Calculated properties

Compound & Symmetry & System & Method & Result \\
\hline
Al₂O₄V & P3̄m1, #164 & - & r²SCAN+U & E_f -2.98 eV per atom \\
AlN₅Ni₂Zr₂ & P1̄, #2 & - & DFT (r2SCAN) & highest magnetic moment on any atom 1.42 μ_B; saturation magnetization 0.00 T \\
Fe₄O₈Zr & C2, #5 & - & DFT (r2SCAN) & shear modulus 67 GPa; Young modulus 172 GPa \\
Ga₃N₅W & Pca2₁, #29 & - & DFT (r2SCAN) & calculated VBM–CBM gap 0.37 eV \\
B₄V₃ & Immm, #71 & - & DFT (r2SCAN) & logarithmic average phonon frequency ω_log in r2SCAN 43.1 meV; λep⟨(ħω)²⟩ with the r²SCAN functional 724 meV² \\
Rh₆SbTa & P4/mmm, #123 & - & DFT (r2SCAN) & magnetic moment per atom 0.00 μ_B/atom \\
CuPtS2 & P21 & - & r²SCAN+rVV10 & E_f -0.35 eV per atom \\
Be₁₂O₂₁Sb₄ & P1, #1 & - & DFT (r2SCAN) & average volume per atom 9.2 Å³ per atom \\
BaCrS3 & P212121 & double counting: following, bands: pbesol, kelvin: 600 & PBEsol+DMFT at 600 K & proportion of states on the magnetic ions at that gap's poorer edge 60 % \\
Cs₅Ge₂S₆Te & P2₁/c, #14 & (001) slab & DFT (r2SCAN) & surface energy γ 0.15 J m-2 \\
MnN₂Sc & P4̄b2, #117 & - & DFT (r2SCAN) & magnetic moment per atom 0.00 μ_B/atom \\
As₄Sb₂Sn₂Sr & P3̄m1, #164 & - & DFT (r2SCAN) & magnetic moment per atom 0.00 μ_B/atom \\
B₂Co₁₄La & I4/mmm, #139 & double counting: fixed, bands: pbesol, kelvin: 600 & PBEsol+DMFT at 600 K with a fixed double counting & magnetic-ion share of the DMFT DOS at the gap edge where that share is smaller (0 if gapless or if a wide band sets the gap) 0.00 % \\
BiKTeTi₂ & I4mm, #107 & double counting: fixed, bands: r2scan, kelvin: 600 & r²SCAN+DMFT at 600 K with a fixed double counting, paramagnetic & Eg (DMFT, paramagnetic) 0.0 eV; largest long-lived local moment along one axis in paramagnetic DMFT 0.70 μ_B; max. local √⟨m_z²⟩ (DMFT) 1.72 μ_B \\
LuO₄Sb & P2/c, #13 & - & DFT (r2SCAN) & average volume per atom 12.4 Å³ per atom \\
MgMn3O4 & P-43m & - & r²SCAN+U & calculated minimum direct energy gap 1.46 eV \\
B₂Co₂O₃Se₃ & P3̄c1, #165 & - & r²SCAN+rVV10 & average volume per atom 15.6 Å³ per atom \\
Fe₂O₅Sr & Cmmm, #65 & - & r²SCAN+U & highest magnetic moment on any atom 3.49 μ_B; saturation magnetization 1.10 T; magnitude of the spin polarisation of the Fermi-level density of states 12 %; E(lowest non-FM order) − E(FM) 7 meV per magnetic atom \\
CrIr2O7 & P21/c & - & r²SCAN+rVV10 & average volume per atom 10.1 Å³ per atom \\
GdO₄Zr & P1̄, #2 & - & DFT (r2SCAN) & E_f -3.37 eV per atom \\
AsRuV & F4̄3m, #216 & - & DFT (r2SCAN) & theoretical density 7.93 g/cc; decomposition energy ΔEd (compound minus competing phases) -1 meV per atom; crystal binding energy relative to isolated atoms 5.08 eV per atom \\
manganese oxyhydroxide & Cc, #9 & - & r²SCAN+U & highest magnetic moment on any atom 3.33 μ_B; saturation magnetization 0.00 T; E(lowest non-FM order) − E(FM) -7 meV per magnetic atom \\
V3(PO4)2 & C2/m & - & r²SCAN+U & highest magnetic moment on any atom 2.23 μ_B; saturation magnetization 0.00 T; E(lowest non-FM order) − E(FM) -231 meV per magnetic atom \\
O₆TiV₂ & Pmn2₁, #31 & - & r²SCAN+U & average volume per atom 10.1 Å³ per atom \\
LaSbTe3 & P21/m & - & r²SCAN+rVV10 & magnetic moment per atom 0.00 μ_B/atom \\
AlB₂Ir₅Sc₂ & Pmmm, #47 & - & DFT (r2SCAN) & theoretical density 13.20 g/cc; decomposition energy ΔEd (compound minus competing phases) 302 meV per atom; crystal binding energy relative to isolated atoms 6.67 eV per atom; D(EF) 0.37 per eV per atom \\
FeRuSc₂Te₆ & F222, #22 & - & r²SCAN+rVV10 & magnetic moment per atom 0.00 μ_B/atom \\
Ge3Se4 & P-3m1 & - & r²SCAN+rVV10 & magnetic moment per atom 0.00 μ_B/atom \\
CuO₆Sr₂Ta & R3̄, #148 & - & r²SCAN+U & E_f -2.69 eV per atom \\
AlAsIn₂Se₃ & Cm, #8 & - & hybrid DFT (HSE06) & calculated VBM–CBM gap 1.37 eV \\
Ba₂CrFeO₅ & Cm, #8 & - & r²SCAN+U & E_f -2.54 eV per atom \\
AlCuHg₃O₅ & Pc, #7 & - & r²SCAN+rVV10 & average volume per atom 13.3 Å³ per atom \\